First-principles data

Task: estimate the r2SCAN result for Ru₂FeAl (space group P4/mmm, #123).
Answer: unit-cell parameter a 4.183 Å and unit-cell parameter c 2.980 Å

Q: What does HSE06 give for Pb₄SnSSe₄ (space group I4/m, #87)?
A: The computed Eg (direct) is 0.554 eV.

Q: What does HSE12s give for a neutral Sn-on-Pd antisite defect (site 2 of 3) in Ca₂Pd₄Ga₃Sn (space group P-4m2, #115) (30-atom host supercell)?
A: The density of electronic states g(E) within roughly 0.4 eV on either side of the Fermi level is 0.367 states/eV per atom.

Task: estimate the PBEsol result for a neutral Cu-on-Al antisite in Au7CuAl2 (space group I4/mmm) (30-atom cell).
Answer: density of electronic states g(E) within roughly 0.4 eV on either side of the Fermi level 0.323 states/eV per atom